Calculated properties

HSE06 predicts that Sb on Zn's site in zinc-blende ZnS in F-43m has a distance from the Sb atom to its nearest neighbour, S (charge +3) of 2.37 Å, a displacement of the Sb atom from the lattice site (charge +3) of 0.00 Å, a distance from the Sb atom to its nearest neighbour, S (charge +2) of 2.47 Å, a displacement of the Sb atom from the lattice site (charge +2) of 0.03 Å, a distance from the Sb atom to its nearest neighbour, S (charge +1) of 2.53 Å and a displacement of the Sb atom from the lattice site (charge +1) of 0.33 Å.